Compound & Space group & Case & Method & Result \\
\hline
hafnium germanate & Cmmm & 10 GPa & HSE06 & theoretical E$_{gap}$ 3.59 eV \\
Pb2CdSn2S5 & R-3m & -1.5% biaxial strain in the (0001) plane & PET-MAD-S 1.6 (machine-learned potential) & lowest q = 0 optical phonon frequency ν$_{opt}$ (minus sign if imaginary) 35.44 cm-1 \\